{"compound": "rhombohedral Bi2SbTe", "space_group": "R-3m", "system": "(11-20) surface, 6.9 Å film", "method": "r2SCAN meta-GGA", "workfunction [eV]": 4.50}
{"compound": "Pd2Si2Sr", "system": "thin film exposing the (100) face, about 8 Å thick", "method": "TM", "workfunction [eV]": 3.80}
{"compound": "rhombohedral ordered In0.5Ga0.5O", "space_group": "R-3m", "system": "(10-10) surface, 4.3 Å film", "method": "DFT (PBEsol)", "remark": "doubtful", "workfunction [eV]": 4.88}
{"compound": "W4Mo2C3", "space_group": "Cm", "system": "(010) surface, 18.0 Å film", "method": "DFT-LDA", "workfunction [eV]": 4.48}